Calculated properties

Q: What does TM give for ordered RuAl₀.₅Ga₁.₅ (C2)?
A: The energy of mixing from RuAl2 and RuGa2 in the Fddd structure is -4.805 meV/atom.